Simulation summary

Calculations on SbTiO3 (R3m) with DFT-PBEsol yield a magnetization M of 0.2 μB/atom.

With DFT-PBE, we obtain for the calcium titanium cadmium antimonide CaTiCd4Sb4 (P2/m) (-2.4% uniaxial strain along [010]) a magnetization M of 0.2 μB/atom.

Calculations on the lutetium cobalt boride LuCo3B2 (P6/mmm) (on the lattice of ScCo3B2) with LAK yield a magnetization M of 0.2 μB/atom.

With DFT-HSE06, we obtain for tetragonal PbVO3 a magnetization M of 0.0 μB/atom.

With LAK, we obtain for manganese monoselenide (MnSe) (R-3m) (at 6 GPa) a magnetization M of 0.0 μB/atom.

Calculations on La2NiTiO6 (P4/mmm) with AM05 (remark: doubtful) yield a magnetization M of 0.0 μB/atom.

Calculations on the Pt-Ni compound PtNi3 (Pmmm) with MS2 yield a magnetization M of 0.7 μB/atom. Experimentally, Ni0.75Pt0.25 (alloy) has a saturation moment per atom of 0.44 μB.

With DFT-PBE, we obtain for the Fe-Pt-Ni compound FePt2Ni (P4/mmm) (+1% uniaxial strain along [001]) a magnetization M of 1.2 μB/atom.

With DFT-PBEsol, we obtain for the Fe-Pt-Ni compound FePt3Ni2 (P2/m) a magnetization M of 0.9 μB/atom.

With optB88-vdW, we obtain for the ruthenium manganese selenide RuMn3Se8 (R-3) a magnetization M of 0.3 μB/atom.

Calculations on the Co-Cu-Sn compound Co3Cu3Sn2 (R3m) with DFT (LDA) yield a magnetization M of 0.4 μB/atom.

With WC, we obtain for the lanthanum bismuth iron oxide LaBi2FeO6 (R3) a magnetization M of 0.5 μB/atom.